* Mn3N4 (space group Pnma, No. 62): r2SCAN magnetic moment 0.00 μB per atom
* ordered Ba0.25Sr0.75HfO3 (space group P4/mmm, No. 123): HSE06 magnetic moment 0.00 μB per atom